Si DB backed by three Si atoms near the Si(001)/Al2O3 interface, 0.9 Å into the Si from interface 1, the upper (001) face of Si against Al2O3, total charge 0, reaction: Si• + HF → Si-F + H by RPBE (remark: one path at one site in one model; not checked against measurements) → reaction energy from isolated reactants to isolated products 1.13 eV
a free-standing (-111) film of 6 cation layers cut from monoclinic (P21/c) ZrO2, bare, doped with 1 Hf for Zr per 44 Å² cell, dopants in the middle layers by r2SCAN+rVV10 (remark: not checked against measurements; the k-mesh can miss a band edge) → ionisation potential referenced to the higher of the two faces' vacuum levels 6.85 eV, IE (lower-E_vac face) 6.82 eV, higher-vacuum-level-side electron affinity 2.93 eV, electron affinity of the surface with the lower vacuum level 2.91 eV, computed bandgap (counting any surface states) 3.92 eV
product complex of the gas-phase protolysis Hf(N(CH3)2)3Cp + HCOOH → Hf(N(CH3)2)3(HCOO) + CpH, 2S+1 = 1 by r2SCAN-D4//ωB97X-D3(BJ) (remark: not checked against measurements) → relative enthalpy at 298 K (vs. separated reactants) -61.4 kJ mol⁻¹
product complex of the gas-phase abstraction Co(tmeda)Cl2 + OH → Co(CH3N(CH3)CH2CHN(CH3)CH3)Cl2 + H2O, triplet; tmeda: tetramethylethylenediamine by PW6B95-D3(BJ)//ωB97X-D3(BJ) (remark: not checked against measurements; spin-contaminated) → relative enthalpy at 298 K (vs. separated reactants) -162.4 kJ mol⁻¹
hexagonal La2O3 (space group No. 164), Cu on the La site, total magnetic moment 1 μB for q = -1 and 0 μB for q = -2 by HSE06 (remark: it has rearranged away from the named sites; one vibration describes it poorly; the host also self-traps holes; such barriers missed their lab check, and real ones can be far lower) → classical activation energy for hole capture at charge -2, from the CC diagram 0.36 eV, activation barrier for capture of a hole at charge -2, Marcus model 0.05 eV
gas-phase reaction Si(NMe2)3(Me-amd) → Si(NMe2)3 + Me-amd, Me-amd: N,N'-dimethylacetamidinato by a collision-limit estimate on CCSD(T)//PBE0-D3(BJ) (remark: not checked against measurements; the program warned about an electronic state) → log10 of an upper bound on the high-pressure rate constant in s⁻¹ at 200 °C -24.1, log10 of an upper bound on the high-pressure rate constant in s⁻¹ at 300 °C -16.1, log10 of an upper bound on the high-pressure rate constant in s⁻¹ at 400 °C -10.5
the reaction AlHF2* → AlHF* + F* on Al-terminated Ni2Al3(10-11) by harmonic transition-state theory on RPBE//rev-vdW-DF2 → decadic logarithm of the forward rate coefficient in s⁻¹ at 200 °C 8.2, decadic logarithm of the forward rate coefficient in s⁻¹ at 300 °C 9.1, decadic logarithm of the forward rate coefficient in s⁻¹ at 400 °C 9.8, log10 of the reverse rate constant in s⁻¹ at 300 °C, per site at unit coverages 8.5, log10 of the reaction probability per gas-surface collision at 300 °C 0.0
a Ge vacancy near the interface of SiO2 on Si0.75Ge0.25(110) strained to Si, 6.5 Å into the Si0.75Ge0.25 from interface 2, at a site bonded to 1 Ge + 3 Si by HSE06 (remark: one site in one model) → net spin moment, q = 0 0.00 Bohr magnetons, smallest Si-Ge spacing across the vacancy for defect charge 0 2.93 Å
tetragonal WSi2 (space group No. 139), Ir interstitial migration by RPBE on r2SCAN geometries (remark: not checked against measurements) → barrier to migration parallel to the (001) plane 3.43 eV, upper limit on the migration energy for diffusion in all three dimensions 3.78 eV
anatase TiO2(001) hydroxylated to 4.7 terminal OH groups/nm², surface O atom (bonded to H and 2 Ti; 1.3 Å below the adsorbate-free surface's top heavy atom) beside intact adsorbed Si(nPr)(OMe)3, 0.78 nm⁻² coverage by r2SCAN+rVV10 (remark: the real surface's full reconstruction is left out) → length of the O–H bond 0.97 Å, minimum O–Ti bond length 1.92 Å, length of the longest oxygen–titanium bond 2.17 Å
hexagonal TaN (space group No. 187), I interstitial migration, in its stable configuration I displaces N and occupies its site, in the direction of fastest diffusion, which lies in the (001) plane by r2SCAN + harmonic transition-state theory (remark: not checked against measurements; the small cell strains the interstitial, raising its energy; the small cell strains the saddle, raising its energy; one saddle of the network is mostly a move of host atoms, with an assumed prefactor; a lower path may have been missed; most of the impurity would be trapped at vacancies, so a measured diffusivity would be lower) → log10 of the diffusion coefficient in m²/s at 100 °C -86.1, log10 of the diffusion coefficient in m²/s at 400 °C -50.7, log10 of the diffusion coefficient in m²/s at 800 °C -34.4, diffusion activation energy Q (from the slope of the Arrhenius plot at 400 °C) 5.87 eV, log₁₀[D₀/(m² s⁻¹)] at 400 °C -6.8
the gas-phase silylation MoCp2Cl2 + SiH4 → Mo(SiH3)CpCl2 + CpH by ωB97M-V//ωB97X-D3(BJ) (remark: not checked against measurements) → enthalpy of reaction at 298 K 104.3 kJ mol⁻¹, Gibbs free energy change for the reaction at 100 °C and 1 bar 83.1 kJ mol⁻¹, Gibbs free energy change for the reaction at 200 °C and 1 bar 77.9 kJ mol⁻¹, Gibbs free energy change for the reaction at 300 °C and 1 bar 72.8 kJ mol⁻¹, Gibbs free energy change for the reaction at 400 °C and 1 bar 67.8 kJ mol⁻¹
Ti_Al substitutional defect at the Σ9 (221)[1-10] symmetric tilt GB in RuAl (CsCl type), Al-site substitution at the loosest site, GB area per solute 0.80 nm² by r2SCAN (remark: not checked against measurements) → E_seg relative to a substitutional site in bulk RuAl (negative if bound) 0.05 eV
AB-type thermal ALD of NiSi on Ni/Si-terminated NiSi(111) (A = NiCp(NO), B = SiH3Cl), doses: 10 Pa for 2 s then 100 Pa for 10 s, with 5 s purges by a mean-field microkinetic model on RPBE//rev-vdW-DF2 (worse than guessing on published processes) (remark: this model missed its lab check; the model has no sink for the precursor's carbon, so any that stays limits growth; some by-products' volatility is assumed; saturation is unsure, as dense layers rebuild the surface; no growth of NiSi, with solid SiO2 favoured; that may be false, as this functional puts deposition too far uphill) → net growth per cycle (GPC) of Ni at 400 °C 0.0054 atoms/nm²
4H-SiC, C vacancy neighboring Sc on the Si site, hk pair with h on the C sublattice and k on the Si sublattice, net magnetic moment 0 μB when the charge is +1 and 1 μB when it is 0 by r2SCAN (remark: such energies were too low in their lab check) → vertical optical emission energy, conduction band to defect, charge +1 before capture 1.04 eV, vertical optical ionization energy, electron to the conduction band, initial charge state 0 1.92 eV, vertical transition energy for radiative hole capture, initial charge state 0 0.69 eV, vertical photoionization energy for hole emission from charge state +1 1.57 eV
monoclinic Sn4Ni3 (space group No. 12), Ni3Sn4-type, b < c < a setting, monoclinic angle β = 105°, [001] uniaxial tension under relaxed lateral and shear stresses by RPBE → true stress in tension at 10.6% strain 5.29 GPa, true stress in tension at 11.2% strain 4.90 GPa, true stress in tension at 12.5% strain 1.52 GPa
rhombohedral Bi2Te3, Sb on the Te site, Wyckoff 6c, local environment 3 × Bi and 2 × Te, avg. neighbor distance 3.36 Å by HSE06 (remark: a charge may not be stable; this method missed its lab check) → highest thermodynamically stable charge state 1 e, lowest stable charge state -1 e
amorphous ternary oxide containing gallium and zinc in a mole ratio of 1 to 2, O atom (bonded to 1 Ga and 3 Zn at 1.89 to 2.09 Å) (the highest in coupling of 3 such), defect-free, melt-quenched sample 5 by r2SCAN (remark: such values missed their lab check; a learned potential made the glass) → nuclear quadrupole coupling constant C_Q of ¹⁷O 3.15 MHz, electric field gradient asymmetry parameter 0.34
amorphous HfO2 on amorphous InGaZn4O7, Hf atom (bonded to 6 O at 2.01 to 2.24 Å; 2.5 Å from the defect's centre; 4.3 Å into the amorphous HfO2 from the interface) at an O vacancy (charge +2; 3.1 Å into the amorphous HfO2 from the interface) in a stack by r2SCAN ΔSCF on HSE06 geometries (remark: atoms' shifts narrowly missed their lab check; one small model of the interface; includes a wider rearrangement of the stack; the frozen core made Hf's shifts 21% too large in test molecules) → core-level shift (CLS) of Hf 4f from its mean binding energy inside the pristine (defect-free) amorphous HfO2 0.48 eV
gaseous InMeI, name: iodo(methyl)indium by binary-encounter-Bethe (BEB) theory on G0W0 levels//ωB97X-D3(BJ) (remark: not checked against measurements) → total EI cross section (8 eV) 0.0431 Å², total EI cross section (10 eV) 0.619 Å², total EI cross section (12 eV) 2.13 Å², total EI cross section (15 eV) 4.35 Å², total EI cross section (20 eV) 7.51 Å², total EI cross section (30 eV) 11.2 Å²
w-AlN, C on the N site, charge state +5, C relaxed off-center, resembling an interstitial–vacancy pair by PBEsol → shortest C–N distance among the neighbors of C and of its initial site 1.21 Å, C–N stretching force constant for the nearest N among the neighbors of C and of its initial site 76.1 eV/Å², shortest C–Al distance among the neighbors of C and of its initial site 2.00 Å, C–Al stretching force constant for the nearest Al among the neighbors of C and of its initial site 8.3 eV/Å², 2nd shortest C–Al distance, counting neighbors of C and of its unrelaxed position 2.40 Å, C–Al stretching force constant for the 2nd nearest Al atom among the neighbors of C and of its initial site 3.7 eV/Å²
the reaction BH3* → BH2* + H* on Ru(10-15) precovered with 1.8 acac per nm², 1.69 nm² cell, acac: acetylacetonate by r2SCAN+rVV10//rev-vdW-DF2 (remark: the same calculation in rev-vdW-DF2 missed its lab check on clean surfaces' barriers; the barrier may be too high, as the path starts above the reactants' lowest state; any barrier to entering the layer is left out) → transition-state energy relative to the gas-phase reactant -2.82 eV
amorphous In-Zn oxide (In:Zn = 1:2), O atom (neighbours Zn at 1.95 Å (which has 4 O), Zn at 2.00 Å (4 O), In at 2.10 Å (5 O), Zn at 2.45 Å (3 O); 3.34 Å from the defect) at an O vacancy (charge 0; the missing O was bonded to 1 In and 2 Zn; nearest metals Zn at 1.6 Å, Zn at 1.6 Å, In at 1.9 Å, Zn at 3.3 Å and Zn at 3.4 Å), 1 eV broadening, energy scale calibrated to ZnO's measured peak by r2SCAN with a full core hole (remark: not checked against measurements; a learned potential made the glass) → O K-edge XANES peak height (absolute cross section, peak 1 of 2) 0.96 Mb, O K-edge absorption cross section at the 2nd of 2 peaks 1.01 Mb
zinc-blende ZnSe (space group F-43m), Sb on Zn's site, charge +1, no free-carrier scattering, 1e20 defects/cm³ by PBEsol (partly with r2SCAN force constants) + T-matrix and Boltzmann transport (remark: the same calculation in r2SCAN missed its lab check on dopants that give free carriers; from a small supercell, whose images affect the defect strongly) → average mass-only phonon-defect scattering rate at 0.5 THz 0.016 ns⁻¹, average mass-only phonon-defect scattering rate at 1 THz 0.51 ns⁻¹, average mass-only phonon-defect scattering rate at 1.5 THz 13 ns⁻¹, average mass-only phonon-defect scattering rate at 2 THz 16 ns⁻¹, average mass-only phonon-defect scattering rate at 3 THz 5.6 ns⁻¹
wurtzite InN (space group No. 186), Ir on the In site by r2SCAN with HSE06 band edges + a hydrogenic model with r2SCAN's band mass (remark: an unsure finite-size correction; spin-orbit coupling matters here, and is left out; less sure for a partly filled d or f shell; this method missed its lab check) → (2+/+) defect level above the top of the valence band 0.66 eV, (2+/+) defect level below the bottom of the conduction band 0.02 eV, (+/0) defect level above the top of the valence band 0.67 eV, (+/0) defect level below the bottom of the conduction band 0.01 eV
amorphous Al2O3 surface with 7.2 OH groups per nm², band of the Hf-Cl stretch of Cl bonded to Hf (one mode per cell) at the reacting site after the step O-H* + HfCl4 → O-HfCl3* + HCl, 1.1 nm² surface cell by PBEsol (remark: not checked against measurements; one small patch, and a learned potential made the glass; other bonds also changed, which the equation doesn't show; the product may have lower forms; less sure, as it couples to atoms that were held; rough, from few k-points) → I_IR per cell (in-plane, x + y) 23 km/mol
MoO2Br2(ads) → MoOBr2(ads) + O(ads) on Mo(110) at an Al precoverage of 14.3 nm⁻², supercell area of 1.12 nm² by RPBE//rev-vdW-DF2 (remark: the barrier may be far too high, as the top wasn't joined to the reactant; no saddle, as the path falls straight to the products) → energy of the highest point on the proposed path relative to the gas-phase reactant -1.76 eV
normal As–As bond plus one extra H atom near the interface of Al2O3 with As-terminated In0.5Ga0.5As(001), 1.2 Å inside In0.5Ga0.5As from interface 2, where its bottom As-terminated (001) surface meets Al2O3 by HSE06 (remark: one site in one model; this method missed its lab check) → isotropic hyperfine coupling constant A_iso of the 75As nucleus with the most spin density, charge state 0 113.8 MHz
monoclinic HfO2 (space group P21/c), Nb on Hf's site next to Sc on Hf's site, charge 0, atom: Sc with 7 O at 2.06 to 2.27 Å, part of the defect by PBEsol ΔSCF on r2SCAN geometries (remark: such values missed their lab check, which had only other elements) → Sc 2p BE shift referenced to the scandium-on-hafnium defect with charge -1 0.32 eV
InAl3P4 (space group P-43m), Bi on Al's site, an ordered alloy by DD-RSH-CAM (remark: spin-orbit coupling matters here, and is left out) → (2+/+) defect level above the top of the valence band 0.74 eV, (2+/+) defect level below the bottom of the conduction band 1.81 eV, (+/0) defect level above the top of the valence band 1.28 eV, (+/0) defect level below the bottom of the conduction band 1.27 eV
restructured a-Si3N4 with NH2 and NH, one impact of a neutral 35 eV Ar atom, 0 K slab, normal-incidence trajectory whose line lies 1.12 Å from N 4.2 Å under the top and 0.41 Å from Si 5.2 Å under the top, taken at the projectile's force maximum by RPBE on r2SCAN geometries (remark: not checked against measurements; one trajectory, not a mean; a learned potential made the glass) → E_pot − E_pot(slab at rest, projectile at ∞) 15.21 eV
Si3H8(a) → SiH3SiHSiH3(a) + H(a) on Si-terminated NbSi2(10-12) predosed to a coverage of 6.5 Br atoms/nm², supercell area of 1.53 nm² by rev-vdW-DF2 (remark: this method missed its lab check on clean surfaces' barriers; the surface itself rearranges; an adsorbed state may be short-lived; the layer rearranges into a higher form than its reference, and a lower one may exist; the barrier may be far too high, as the top wasn't joined to the reactant; getting through the layer probably has a higher barrier; no saddle, as the path falls straight to the products) → proposed-path barrier height above the adsorbed initial state 0.95 eV